SnZrO4 [I4_1/a, No. 88] by HSE06 hybrid DFT → calculated energy gap 5.08 eV
ScRbF2Cl2 [P4/mmm, No. 123] by DFT (PBEsol) → calculated energy gap 4.34 eV
SnPtS4 [C2/m, No. 12] by TASK → calculated energy gap 1.63 eV
(010) CsAsH surface [C2/m, No. 12], 11.3 Å thick by HSEsol → calculated energy gap 0.95 eV
(11-20) Hf2C surface [R-3m, No. 166], 8.1 Å thick by DFT (PBEsol) → calculated energy gap 0.00 eV
AgNiPt4 [P4/mmm, No. 123] by HISS → calculated energy gap 0.00 eV
β-zinc molybdate by HLE17 → calculated energy gap 2.45 eV; vs expt.: band gap = 3.22 eV (wolframite)
(110) Zn5Pd4Zr surface [P4/mmm, No. 123], 4.3 Å thick by HSE12s → calculated energy gap 0.00 eV
Hf2O [Pnnm, No. 58] by N12-SX → calculated energy gap 0.00 eV
In5SbTe9 [P31m, No. 157] by HSE12s → calculated energy gap 0.00 eV
(11-20) PbMgSSe surface [P-6m2, No. 187], 5.9 Å thick by r2SCAN meta-GGA → calculated energy gap 0.89 eV
AlV4MgC2 [P-6m2, No. 187] by HSE06 hybrid DFT → calculated energy gap 0.00 eV
CuSn3O4 [Amm2, No. 38] by DFT-LDA → calculated energy gap 0.00 eV
(110) CrMo3 surface [P4/mmm, No. 123], 8.7 Å thick by HISS → calculated energy gap 0.00 eV
(10-10) TlK surface [P6_3/mmc, No. 194], 13.9 Å thick by r2SCAN meta-GGA → calculated energy gap 0.00 eV
CuAg3 [R-3m, No. 166] by r2SCAN meta-GGA → calculated energy gap 0.00 eV
iron trialuminide [P4_2/mnm, No. 136] by PBEsol+DMFT → calculated energy gap 0.00 eV
Al3B2As5 [I-4m2] by HSE06 hybrid DFT → calculated energy gap 1.29 eV
CrNbS5 [P2_1/m, No. 11] by HSE06 hybrid DFT → calculated energy gap 0.00 eV
zirconium silicon telluride [P4/nmm, No. 129], 2D slab, layer count 1 by DFT-LDA → calculated energy gap 0.00 eV
Fe2CoNi [Pmmm], (110) surface, 8.1 Å film by r2SCAN meta-GGA → calculated energy gap 0.00 eV
(10-10) Zn2AgAu2Sr surface [P-3m1, No. 164], 15.4 Å thick by HSE06 hybrid DFT → calculated energy gap 0.00 eV
ordered Cd0.2Hg0.4Zn0.4S [R3m, No. 160] by HSE06 hybrid DFT → calculated energy gap 1.26 eV
Hf2Zn [I4/mmm] by r2SCAN meta-GGA → calculated energy gap 0.00 eV